Computed values

Crystal & Symmetry & Case & Method & Mean distance to the nearest neighbour [Å] & Distance between the film's outermost nuclei [Å] & Shortest distance between two atoms [Å] \\
\hline
rutile-type silicon(IV) oxide(001) & - & 5.4 Å thick & PBEsol & 1.675 & 6.069 & 1.675 \\
tetragonal Ga$_{2}$Sc$_{3}$N$_{5}$(110) & I4/mmm, #139 & 6.6 Å thick & PBEsol & 2.119 & 4.399 & 2.036 \\